{"formula": "C7H5F2NO", "sg": "P21", "xc": "r2SCAN+rVV10", "mean Bader basin volume (C) [Å³]": 9.4, "mean Bader basin volume (H) [Å³]": 5.3, "mean Bader basin volume (O) [Å³]": 16.7, "mean Bader basin volume (N) [Å³]": 13.6, "mean Bader basin volume (F) [Å³]": 15.1}
{"formula": "C7H8N2S", "sg": "P21/c", "xc": "r2SCAN+rVV10", "computed least direct gap [eV]": 2.85}
{"formula": "Co2Sc2O7", "sg": "I41/a", "xc": "DFT-HSE06", "sizes of the largest moments within atomic spheres (Co) [μB]": 1.01}
{"formula": "Ti2NiRhSb2", "sg": "R3m", "xc": "DFT-r2SCAN", "states at the Fermi level per eV per atom of its element (Ti 3d)": 1.31, "states at the Fermi level per eV per atom of its element (Ni 3d)": 0.44, "states at the Fermi level per eV per atom of its element (Rh 4d)": 0.19, "states at the Fermi level per eV per atom of its element (Sb 5s)": 0.010, "states at the Fermi level per eV per atom of its element (Sb 5p)": 0.12}
{"formula": "TlAuVCl6", "sg": "P1", "xc": "DFT-HSE06", "computed least direct gap [eV]": 1.81, "computed band gap with spin-orbit coupling [eV]": 1.59}
{"formula": "Ru2HfAl", "sg": "P4/mmm", "xc": "DFT-r2SCAN", "electrons per atom (filled shells, Ru 4d)": 7.5, "band centre from the Fermi level (filled shells, Ru 4d) [eV]": -2.15, "electrons per atom (filled shells, Hf 5d)": 2.9, "band centre from the Fermi level (filled shells, Hf 5d) [eV]": -2.86, "electrons per atom (filled shells, Al 3p)": 2.1, "band centre from the Fermi level (filled shells, Al 3p) [eV]": -3.11}
{"formula": "La2CuAg3", "sg": "Fmmm", "xc": "DFT-r2SCAN", "resistivity times mean free path along worst axis [×10⁻¹⁶ Ω m²]": 20.7}
{"formula": "RbGaPH", "sg": "P3m1", "xc": "DFT-r2SCAN", "bulk over shear modulus": 1.52, "longitudinal sound speed [km/s]": 4.54, "transverse sound speed [km/s]": 2.69, "mean sound speed [km/s]": 2.98, "Debye temperature [K]": 320, "minimum lattice thermal conductivity [W/(m K)]": 0.72}
{"formula": "Ba3CaSe4", "sg": "Cmmm", "xc": "r2SCAN+rVV10", "formation energy [eV/atom]": -2.33}
{"formula": "Pb3Te2At2", "sg": "C2/m", "xc": "r2SCAN+rVV10", "electrons per atom (filled shells, Pb 6s)": 2.0, "band centre from the valence band top (filled shells, Pb 6s) [eV]": -7.60, "electrons per atom (filled shells, Pb 6p)": 1.8, "electrons per atom (filled shells, Te 5s)": 1.8, "band centre from the valence band top (filled shells, Te 5s) [eV]": -10.50, "electrons per atom (filled shells, Te 5p)": 4.4}
{"formula": "NaAg3Br4", "sg": "I-42m", "xc": "r2SCAN+rVV10", "nearest neighbours (Ag–Br) [Å]": 2.68, "nearest neighbours (Na–Br) [Å]": 2.79}
{"formula": "Cu2AuZnAl", "sg": "P2_1/m", "xc": "DFT-r2SCAN", "resistivity times mean free path along worst axis [×10⁻¹⁶ Ω m²]": 10.9}